Simulation summary

GGA-PBE run on tetragonal ordered Sc0.4Ga0.4Al0.2N (I4mm) finished: calculated density = 5.246 g/cc, mean nearest-neighbour distance = 2.069 angstrom, cell length a = 3.112 angstrom, lattice parameter c = 21.33 angstrom, average Ga-site bond length (6 nearest neighbors) = 2.159 angstrom
r²SCAN run on monoclinic MoZrTi2Ge4 (C2/m) finished: calculated density = 6.676 g/cc, mean nearest-neighbour distance = 2.588 angstrom, cell length a = 12.55 angstrom, cell length b = 3.676 angstrom, lattice parameter c = 6.254 angstrom, lattice angle β of the conventional cell = 98.59 °
GGA-PBEsol run on 2H AlCu3 martensite finished: calculated density = 7.544 g/cc, mean nearest-neighbour distance = 2.558 angstrom, cell length a = 4.183 angstrom, cell length b = 5.138 angstrom, lattice parameter c = 4.458 angstrom, average Al-site bond length (12 nearest neighbors) = 2.570 angstrom
GGA-PBEsol run on MgTc4O8 (R-3m) finished: calculated density = 6.397 g/cc, mean nearest-neighbour distance = 2.044 angstrom, cell length a = 5.420 angstrom, lattice parameter c = 16.65 angstrom, average Tc-site bond length (6 nearest neighbors) = 2.047 angstrom
GGA-PBEsol run on tetragonal NiNd2O4 (I4/mmm) finished: calculated density = 7.849 g/cc, mean nearest-neighbour distance = 2.125 angstrom, cell length a = 3.830 angstrom, lattice parameter c = 11.86 angstrom, average Ni-site bond length (4 nearest neighbors) = 1.915 angstrom [experiment: a = 3.81, c = 12.31 Å (K2MgF4 type)]
GGA-PBE run on cubic Pd2LiSb (Fm-3m) finished: calculated density = 8.782 g/cc, mean nearest-neighbour distance = 2.758 angstrom, cell length a = 6.369 angstrom, average Sb-site bond length (8 nearest neighbors) = 2.758 angstrom
r²SCAN+D3(BJ) run on orthorhombic cupric sulfide (CuS) (Pmmn) finished: calculated density = 5.080 g/cc, mean nearest-neighbour distance = 2.252 angstrom, cell length a = 2.705 angstrom, cell length b = 3.846 angstrom, lattice parameter c = 6.009 angstrom, average S-site bond length (4 nearest neighbors) = 2.405 angstrom [experiment: CuS (covellite, P63/mmc): density = 4.6 g/cm³]
GGA-PBEsol run on tetragonal AlRhTi2 (P4/mmm) finished: calculated density = 6.329 g/cc, mean nearest-neighbour distance = 2.687 angstrom, cell length a = 3.801 angstrom, lattice parameter c = 4.098 angstrom, average Rh-site bond length (12 nearest neighbors) = 2.759 angstrom
GGA-PBEsol run on monoclinic PdCo3Si8 (C2/m) finished: calculated density = 5.337 g/cc, mean nearest-neighbour distance = 2.299 angstrom, cell length a = 12.61 angstrom, cell length b = 3.785 angstrom, lattice parameter c = 6.689 angstrom, lattice angle β of the conventional cell = 98.23 °
GGA-PBE run on monoclinic ordered Si2.5Ge0.5P4 (Pm) finished: calculated density = 2.566 g/cc, mean nearest-neighbour distance = 2.253 angstrom, cell length a = 9.652 angstrom, cell length b = 3.649 angstrom, lattice parameter c = 9.678 angstrom, lattice angle β of the conventional cell = 118.9 °
GGA-PBEsol run on cubic CdHF (F-43m) finished: calculated density = 5.924 g/cc, mean nearest-neighbour distance = 2.293 angstrom, cell length a = 5.295 angstrom, average Cd-site bond length (8 nearest neighbors) = 2.293 angstrom
LDA run on rhombohedral SnPbS2 (R3m) finished: calculated density = 5.350 g/cc, mean nearest-neighbour distance = 2.632 angstrom, cell length a = 3.763 angstrom, lattice parameter c = 29.62 angstrom, average Sn-site bond length (4 nearest neighbors) = 2.815 angstrom [experiment: SnPbS2 (teallite, Pnma): density = 6.4 g/cm³]